formula; symmetry; case; method; remark; surface energy [J/m2]
BiInAu; P6_3mc; (11-20) surface, 4.5 Å thick film; rev-vdW-DF2; doubtful: it includes the strain energy of another functional's geometry; 0.60
Ag6Pd2Pt; C2/m; (100) surface, 4.2 Å thick film; r2SCAN; -; 1.33